Within PET-OMat-S (machine-learned potential), a two-dimensional structure of Pt$_3$Se$_4$Te$_2$ (-1% equibiaxial in-plane strain) is found to have an energy relative to the unstrained structure of 2.100 meV atom⁻¹ and a mean in-plane stress (σ$_{xx}$ + σ$_{yy}$)/2 (negative in compression) of -2.372 N/m.
Within MACE-MPA-0 (machine-learned potential), the sodium niobium selenide NaNbSe$_2$ [P6$_3$/mmc] (under biaxial strain of +1.2% in the (0001) plane) is found to have an energy relative to the unstrained structure of 3.487 meV atom⁻¹ and a mean in-plane stress σ$_∥$ (positive = tensile) of 2.203 GPa.
the barium platinum sulfide BaPt$_2$S$_3$ [P4$_1$2$_1$2] (under biaxial strain of +0.8% in the (001) plane) was studied in PET-OMAD-S (machine-learned potential), where its energy relative to the unstrained structure equals 0.758 meV atom⁻¹ and its mean in-plane stress σ$_∥$ (positive = tensile) equals 0.646 GPa.
Within PET-OMAD-S (machine-learned potential), Ni6Al7In2 [R3] (-1.2% uniaxial strain along [1-100]) is found to have an energy relative to the unstrained structure of 1.145 meV atom⁻¹ and a uniaxial normal stress (compression negative) of -2.151 GPa.
Within BKS (force field), α-cristobalite O$_2$Si (+1% [110] uniaxial strain) is found to have an energy relative to the unstrained structure of 0.258 meV atom⁻¹ and a uniaxial normal stress (compression negative) of 0.540 GPa.
Within PET-OMAD-S (machine-learned potential), BNbSi$_2$ [R3m] (under biaxial strain of +3% in the (0001) plane) is found to have an energy relative to the unstrained structure of 9.057 meV atom⁻¹ and a mean in-plane stress σ$_∥$ (positive = tensile) of 3.163 GPa.
Within PBE+D3(BJ), the tungsten sulfide WS$_2$ [P6$_3$/mmc] (under biaxial strain of +1.2% in the (0001) plane) is found to have an energy relative to the unstrained structure of 4.457 meV atom⁻¹ and a mean in-plane stress σ$_∥$ (positive = tensile) of 3.480 GPa.
AlAs$_2$In$_2$Sb [Imm2] (under biaxial strain of -2.4% in the (010) plane) was studied in PET-OMat-S (machine-learned potential), where its energy relative to the unstrained structure equals 10.62 meV atom⁻¹ and its mean in-plane stress σ$_∥$ (positive = tensile) equals -2.397 GPa.
Within PBE, intermetallic Ag$_5$CuSn$_2$ [Pmm2] (under biaxial strain of -1% in the (010) plane) (remark: doubtful) is found to have an energy relative to the unstrained structure of 1.387 meV atom⁻¹.
CuInSSe [R3m] (+1% [11$\bar{2}$0] uniaxial strain) was studied in PBE, where its energy relative to the unstrained structure equals 0.388 meV atom⁻¹ and its uniaxial normal stress (compression negative) equals 0.647 GPa.
Within PBEsol+D3, a sheet of Sb2S3 (-1% biaxial strain in its plane) is found to have an energy relative to the unstrained structure of 1.669 meV atom⁻¹ and a mean in-plane stress (σ$_{xx}$ + σ$_{yy}$)/2 (negative in compression) of -1.067 N/m.
Within optB86b-vdW, hexagonal diamond Si (under biaxial strain of +4.5% in the (0001) plane) is found to have an energy relative to the unstrained structure of 52.48 meV atom⁻¹ and a mean in-plane stress σ$_∥$ (positive = tensile) of 8.514 GPa.